According to r2SCAN+SOC, RbKBr2 in R-3m, no. 166 has an enthalpy of formation of -2.1 eV/atom.
According to DFT (r2SCAN), H4SnNBr3 in R3, no. 146 has an enthalpy of formation of -0.7 eV/atom.